- rhombohedral SrTaN2 (space group No. 166): PBEsol resistivity times mean free path, ρλ (in the basal plane) 10.34 10⁻¹⁶ Ω m², resistivity times mean free path, ρλ (along c) 16.71 10⁻¹⁶ Ω m²
- tetragonal ScZn2Ga (space group No. 123): r2SCAN resistivity times mean free path, ρλ (in the basal plane) 9.365 10⁻¹⁶ Ω m², resistivity times mean free path, ρλ (along c) 8.598 10⁻¹⁶ Ω m²
- tetragonal HfZn (space group No. 123), using the TiZn cell parameters: r2SCAN resistivity times mean free path, ρλ (in the basal plane) 6.874 10⁻¹⁶ Ω m², resistivity times mean free path, ρλ (along c) 13.65 10⁻¹⁶ Ω m²
- tetragonal HfZrMoPt (space group No. 99): r2SCAN resistivity times mean free path, ρλ (in the basal plane) 10.81 10⁻¹⁶ Ω m², resistivity times mean free path, ρλ (along c) 16.72 10⁻¹⁶ Ω m²
- rhombohedral CaTaN2 (space group No. 166): LDA resistivity times mean free path, ρλ (in the basal plane) 9.394 10⁻¹⁶ Ω m², resistivity times mean free path, ρλ (along c) 18.05 10⁻¹⁶ Ω m²
- tetragonal CuO (copper monoxide) (space group No. 131), under uniaxial strain of +2.4% in the [001] direction: r2SCAN resistivity times mean free path, ρλ (in the basal plane) 16.26 10⁻¹⁶ Ω m², resistivity times mean free path, ρλ (along c) 7.960 10⁻¹⁶ Ω m², energy relative to the unstrained cell 4.939 meV/atom, uniaxial stress, positive in tension 6.268 GPa
- tetragonal Au2AgIn (space group No. 123): r2SCAN resistivity times mean free path, ρλ (in the basal plane) 8.381 10⁻¹⁶ Ω m², resistivity times mean free path, ρλ (along c) 10.03 10⁻¹⁶ Ω m²
- NbRuAl2 (space group P4/mmm): r2SCAN resistivity times mean free path, ρλ (in the basal plane) 9.267 10⁻¹⁶ Ω m², resistivity times mean free path, ρλ (along c) 10.79 10⁻¹⁶ Ω m²
- PdAg (space group P-6m2): r2SCAN resistivity times mean free path, ρλ (in the basal plane) 8.087 10⁻¹⁶ Ω m², resistivity times mean free path, ρλ (along c) 13.16 10⁻¹⁶ Ω m², energy relative to the CuPt type structure 10.64 meV/atom
- tetragonal Zr2ZnGe (space group No. 123): r2SCAN resistivity times mean free path, ρλ (in the basal plane) 8.201 10⁻¹⁶ Ω m², resistivity times mean free path, ρλ (along c) 23.98 10⁻¹⁶ Ω m²
- fcc calcium metal (space group No. 225), under uniaxial strain of -1.5% in the [111] direction: PBEsol resistivity times mean free path, ρλ (in the basal plane) 12.66 10⁻¹⁶ Ω m², resistivity times mean free path, ρλ (along c) 12.90 10⁻¹⁶ Ω m², energy relative to the unstrained cell 0.933 meV/atom, uniaxial stress, positive in tension -0.517 GPa
- hexagonal MoRu (space group No. 187): optPBE-vdW resistivity times mean free path, ρλ (in the basal plane) 5.503 10⁻¹⁶ Ω m², resistivity times mean free path, ρλ (along c) 7.434 10⁻¹⁶ Ω m²
- tetragonal diplatinum silicide: r2SCAN resistivity times mean free path, ρλ (in the basal plane) 17.30 10⁻¹⁶ Ω m², resistivity times mean free path, ρλ (along c) 6.379 10⁻¹⁶ Ω m²
- B2 ruthenium monoaluminide (space group No. 221), under uniaxial strain of -4.5% in the [111] direction: r2SCAN+rVV10 resistivity times mean free path, ρλ (in the basal plane) 5.545 10⁻¹⁶ Ω m², resistivity times mean free path, ρλ (along c) 5.519 10⁻¹⁶ Ω m², energy relative to the unstrained cell 34.43 meV/atom, uniaxial stress, positive in tension -19.73 GPa
- tetragonal BaLaCa2Pt (space group No. 123): PBEsol resistivity times mean free path, ρλ (in the basal plane) 29.22 10⁻¹⁶ Ω m², resistivity times mean free path, ρλ (along c) 23.04 10⁻¹⁶ Ω m², Poisson's ratio (Hill average) 0.281, longitudinal speed of sound in a polycrystal 3.353 km/s, transverse speed of sound in a polycrystal 1.850 km/s, elastic Debye temperature 183.7 K
- tetragonal Ru2Cu (space group No. 139): r2SCAN+rVV10 resistivity times mean free path, ρλ (in the basal plane) 5.625 10⁻¹⁶ Ω m², resistivity times mean free path, ρλ (along c) 12.23 10⁻¹⁶ Ω m²
- Ag (space group Fm-3m), +1.6% uniaxial strain along [111]: SCAN resistivity times mean free path, ρλ (in the basal plane) 8.437 10⁻¹⁶ Ω m², resistivity times mean free path, ρλ (along c) 8.569 10⁻¹⁶ Ω m², energy relative to the unstrained cell 1.131 meV/atom, uniaxial stress, positive in tension 1.723 GPa
- tetragonal Pt2Ge (space group No. 139): PBEsol resistivity times mean free path, ρλ (in the basal plane) 16.38 10⁻¹⁶ Ω m², resistivity times mean free path, ρλ (along c) 6.740 10⁻¹⁶ Ω m²
- hexagonal ZrZnSi (space group No. 187): PBEsol resistivity times mean free path, ρλ (in the basal plane) 42.60 10⁻¹⁶ Ω m², resistivity times mean free path, ρλ (along c) 39.58 10⁻¹⁶ Ω m²
- hexagonal CaIrP (space group No. 187): r2SCAN resistivity times mean free path, ρλ (in the basal plane) 7.479 10⁻¹⁶ Ω m²
- tetragonal LaTiIr2Ga (space group No. 119): PBEsol resistivity times mean free path, ρλ (in the basal plane) 12.09 10⁻¹⁶ Ω m², resistivity times mean free path, ρλ (along c) 27.30 10⁻¹⁶ Ω m², Poisson's ratio (Hill average) 0.434, longitudinal speed of sound in a polycrystal 3.931 km/s, transverse speed of sound in a polycrystal 1.340 km/s, elastic Debye temperature 170.5 K
- HfCuSn (space group P4/nmm): PBEsol resistivity times mean free path, ρλ (in the basal plane) 15.35 10⁻¹⁶ Ω m², resistivity times mean free path, ρλ (along c) 15.89 10⁻¹⁶ Ω m², Poisson's ratio (Hill average) 0.344, longitudinal speed of sound in a polycrystal 4.147 km/s, transverse speed of sound in a polycrystal 2.022 km/s, elastic Debye temperature 257.0 K
- hcp Cu (space group P63/mmc): r2SCAN resistivity times mean free path, ρλ (in the basal plane) 6.609 10⁻¹⁶ Ω m², resistivity times mean free path, ρλ (along c) 6.739 10⁻¹⁶ Ω m²
- tetragonal Ag2ZnSn (space group No. 119): r2SCAN resistivity times mean free path, ρλ (in the basal plane) 9.433 10⁻¹⁶ Ω m²
- LaAgSb (space group P-6m2): BEEF-vdW resistivity times mean free path, ρλ (in the basal plane) 19.66 10⁻¹⁶ Ω m², resistivity times mean free path, ρλ (along c) 13.89 10⁻¹⁶ Ω m²
- tetragonal NbNi2Al (space group No. 123): PBEsol resistivity times mean free path, ρλ (in the basal plane) 6.152 10⁻¹⁶ Ω m², resistivity times mean free path, ρλ (along c) 12.13 10⁻¹⁶ Ω m², Poisson's ratio (Hill average) 0.307, longitudinal speed of sound in a polycrystal 6.319 km/s, transverse speed of sound in a polycrystal 3.336 km/s, elastic Debye temperature 475.7 K; vs experimental value: NbNi2Al (Heusler, Fm-3m): Debye temperature 300 K
- Ti4CdAg (space group P4/mmm): PBEsol resistivity times mean free path, ρλ (in the basal plane) 18.74 10⁻¹⁶ Ω m², resistivity times mean free path, ρλ (along c) 15.91 10⁻¹⁶ Ω m², Poisson's ratio (Hill average) 0.324, longitudinal speed of sound in a polycrystal 5.059 km/s, transverse speed of sound in a polycrystal 2.580 km/s, elastic Debye temperature 334.0 K
- rhombohedral TaZrCN (space group No. 160): PBEsol resistivity times mean free path, ρλ (in the basal plane) 8.044 10⁻¹⁶ Ω m², resistivity times mean free path, ρλ (along c) 12.94 10⁻¹⁶ Ω m²
- trigonal Ga3NPAs (space group No. 156): PBEsol resistivity times mean free path, ρλ (in the basal plane) 80.39 10⁻¹⁶ Ω m², Poisson's ratio (Hill average) 0.287, Vickers hardness (empirical estimate) 6.801 GPa, longitudinal speed of sound in a polycrystal 5.442 km/s, transverse speed of sound in a polycrystal 2.973 km/s, elastic Debye temperature 377.6 K
- tetragonal Ir3ZnGa2 (space group No. 123): PBEsol resistivity times mean free path, ρλ (in the basal plane) 13.72 10⁻¹⁶ Ω m², resistivity times mean free path, ρλ (along c) 17.01 10⁻¹⁶ Ω m², Poisson's ratio (Hill average) 0.317, longitudinal speed of sound in a polycrystal 4.885 km/s, transverse speed of sound in a polycrystal 2.526 km/s, elastic Debye temperature 352.9 K
- TaAgCu2 (space group I4/mmm), on the lattice of TaRuCu2: PBEsol resistivity times mean free path, ρλ (in the basal plane) 8.176 10⁻¹⁶ Ω m², resistivity times mean free path, ρλ (along c) 14.61 10⁻¹⁶ Ω m²
- tetragonal Rh3In (space group No. 139): r2SCAN resistivity times mean free path, ρλ (in the basal plane) 21.59 10⁻¹⁶ Ω m², resistivity times mean free path, ρλ (along c) 21.54 10⁻¹⁶ Ω m²